DFT results

Q: What does PET-OMAD-S (machine-learned potential) give for orthorhombic AuLiS [Cmcm]?
A: The E_f is -0.65 eV per atom.